Computed values

* ScAgCr2O8 (I-4m2), neutral Cr vacancy (site 1 of 2), 36-atom cell: GGA-PBEsol computed HOMO-LUMO gap 0.101 eV
* 15R-SiC, Mg_Si center (site 4 of 5), 1 in 35: PET-OMat-S+D3(BJ) (machine-learned potential) substitutional energy 4.13 eV
* ZnSnSbBi (R3m), (11-20)-oriented surface, 6.8 Å film: r²SCAN mean nearest-neighbor separation 2.733 Å, slab thickness d between the centres of the outermost atoms 5.201 Å, separation of the closest pair of atoms 2.662 Å
* Ru2NiAl2 (I4mm), neutral V_Al center (8-fold site), 25-atom cell, from the pure elements: GGA-PBEsol formation energy E_f 3.89 eV